First-principles data

Na2BaSrP2 [P-4m2]
functional: HISS
bulk elastic modulus: 33 GPa

AgGe3Sr [I4mm, No. 107]
functional: HSE06 hybrid DFT
bulk elastic modulus: 62 GPa

4H-CSi [P63mc, No. 186], pressurized to 5 GPa
functional: r2SCAN meta-GGA
bulk elastic modulus: 247 GPa
experiment: CSi (4H, P63mc) at ambient pressure: bulk modulus = 220 GPa (300 K)

CaPb3 [Pm-3m, No. 221]
functional: r2SCAN meta-GGA
bulk elastic modulus: 43 GPa

AgPSnS4 [Imma]
functional: DFT (PBEsol)
bulk elastic modulus: 71 GPa

RhCd2 [P4/mmm]
functional: HSE06 hybrid DFT
bulk elastic modulus: 94 GPa

MgSSeTe2Zn3 [Amm2, No. 38]
functional: HSE06 hybrid DFT
bulk elastic modulus: 53 GPa

GaTaSe4 [P2/c]
functional: DFT (PBEsol)
bulk elastic modulus: 35 GPa

Pd5ScSi [P4/mmm, No. 123]
functional: DFT (PBEsol)
bulk elastic modulus: 178 GPa

MoS3TaTe [P3m1, No. 156]
functional: rVV10
bulk elastic modulus: 44 GPa

SnInAsSe [P3m1]
functional: PET-OMAD-S+D3(BJ) (machine-learned potential)
bulk elastic modulus: 40 GPa

Mg3S2Te4Zn3 [P3m1, No. 156]
functional: MACE-MPA-0 (machine-learned potential)
bulk elastic modulus: 42 GPa

AuGaPPd4 [P4/mmm, No. 123]
functional: PET-OMat-S (machine-learned potential)
bulk elastic modulus: 151 GPa

Sr2Ag4AlPbGe2 [C2]
functional: DFT (PBEsol)
bulk elastic modulus: 64 GPa

CdCu2O8V2Zn [C2/m, No. 12]
functional: PET-MAD-S 1.6 (machine-learned potential)
bulk elastic modulus: 124 GPa

Fr2K2OCl2 [I4/mmm]
functional: optPBE-vdW
bulk elastic modulus: 16 GPa